When the N(P)-V(P) complex in zincblende InP (charge 0, spin 1/2, about C1 symmetry, nucleus: P with 4 In at 2.54 to 2.63 Å, 6.3 Å from the atom with the most spin) is calculated with r²SCAN on HSE06 geometries (remark: this charge is never the stable one; the isotropic part lacks core polarization), the isotropic hfcc a(³¹P) is 62.6 MHz and the b(³¹P) (A∥ = a + 2b) is 2.51 MHz.

When the Si(Ga)-V(P) complex in 3C-GaP (charge +1, spin 1/2, about Cs symmetry, nucleus: P with 1 Si at 2.29 Å and 3 Ga at 2.39 Å, 2.29 Å from the atom with the most spin) is calculated with PBEsol on HSE06 geometries (remark: this charge is never the stable one; the isotropic part lacks core polarization; in a test radical the isotropic part was over 25% off the all-electron value), the isotropic hfcc a(³¹P) is 58.9 MHz and the b(³¹P) (A∥ = a + 2b) is 12.7 MHz.